First-principles data

[r²SCAN] LaTiSbO6 in P-31c, trigonal: static dielectric constant κ = 22